Computed values

With r2SCAN+rVV10, we obtain for LaIr3 (space group P63/mmc) a magnetic moment per atom of 0.0 Bohr magnetons per atom.
With r²SCAN, we obtain for a neutral N-site vacancy (VN) in rhombohedral Li24Hf12AsN23 (space group R3, No. 146) a vacancy-induced change in total magnetic moment of 0.00 Bohr magnetons.
Calculations on Si5O(AsO4)6 (space group R-3) with r²SCAN yield a bulk elastic modulus of 76 GPa.
With r²SCAN, we obtain for a H interstitial (H_i) in cubic Ca6Ni16Ge7 (calcium nickel germanide) (space group Fm-3m, No. 225) (remark: in a cell of 29 atoms) an E_bind (single H interstitial) of 1.28 eV and a lattice volume expansion due to a single hydrogen interstitial of -2.3 Å^3.
With GGA-PBEsol, we obtain for the (21-30) surface of AuMoN2 (space group P63/mmc) a specific surface energy of 2.0 J m⁻².
With r2SCANh, we obtain for MgV2O6 (space group P-3) a heat of formation of -2.6 eV atom⁻¹. Experimentally, MgV2O6 (C2/m) has a formation enthalpy of -2200.5 kJ/mol (298 K).
With HSE, we obtain for cubic barium metatantalate (space group Fm-3m, No. 225) a computed E_g of 3.5 eV. Measurements on BaTa2O6 (orthorhombic) find a band gap of 4.1 eV.
With r²SCAN, we obtain for trigonal Ru-Zn compound Ru3Zn2 (space group P-3m1, No. 164) a density of 10.55 g/cm^3, an E_coh of 4.38 eV atom⁻¹ and a D(E_F) of 0.605 per eV per atom.
With the study of a defect (r2SCAN, along one configuration coordinate), we obtain for Zn on Al's site in AlSi3C3N (space group P3m1) a full width at half height of the defect luminescence band at 300 K of 0.43 eV and a defect Huang-Rhys factor S of 4.8.
With r2SCAN+rVV10, we obtain for cubic Zn3BeO4 (zinc beryllium oxide) (space group P-43m, No. 215) a V/N of 10 Å^3/atom.
Calculations on KGd2YO4I2 (space group P4/mmm) with r2SCAN+rVV10 yield a computed E_g of 2.6 eV.
With r²SCAN, we obtain for Ca3AsN (space group Pnma) a heat of formation of -1.3 eV atom⁻¹.
Calculations on the (201) surface of ScFeSi (space group Pnma) with r²SCAN yield a specific surface energy of 2.0 J m⁻².
Calculations on tetragonal ordered Mg0.75Zn0.25O (space group P4/mmm, No. 123) with r²SCAN yield a magnetic moment per atom of 0.0 Bohr magnetons per atom.
Calculations on a (10-11) slab of hexagonal Ti2BP (space group P6_3/mmc, No. 194) with r²SCAN yield a specific surface energy of 2.1 J m⁻².
With HSE06, as a correction to r2SCAN+rVV10, we obtain for a (001) slab of orthorhombic K7AsS2 (space group Imma, No. 74) (remark: about 0.8 eV less on a face of like energy; the crystal distorts in a learned potential) an ionization energy (HSE06) of 2.76 eV and a hybrid-functional (HSE06) electron affinity at the most stable facet of 1.77 eV.
With r2SCAN with independent particles and HSE06's gap, we obtain for Cs4GeSiAs4 (space group I222) (gap: HSE06, wavelength: 589, thickness: 500) a polarization anisotropy of the absorption onset of 0.06 eV, a linear absorption coefficient at a wavelength of 589 nm of 0.90 per μm, a photovoltaic efficiency limit for an absorber thickness of 500 nm of 14.8 % and an electronic contribution to the relative permittivity at the independent-particle level of 6.15.
Calculations on murdochite-type Mg6MnO8 with r2SCAN+U yield a density of 3.73 g/cm^3 and an energy relative to competing phases of -13 meV atom⁻¹.
With r²SCAN, we obtain for a (011) slab of orthorhombic La4GeS2 (space group Cmcm, No. 63) a vacuum work function of 2.6 eV.
With r²SCAN, we obtain for Co15Ni2Sn (space group Cmcm) a V/N of 12 Å^3/atom.
Calculations on monoclinic Ba3BiO5 (barium bismuth oxide) (space group P2_1, No. 4) with HSE yield a computed E_g of 1.3 eV.
With HSE, we obtain for Na3Bi2O6 (space group P2) a computed E_g of 1.1 eV.
Calculations on Cs5Y6CuSe12 (space group P-62m) with r2SCAN+rVV10 yield a V/N of 32 Å^3/atom.
With r²SCAN, we obtain for tetragonal neodymium oxide bromide (space group P4/nmm, No. 129) a heat of formation of -3.2 eV atom⁻¹.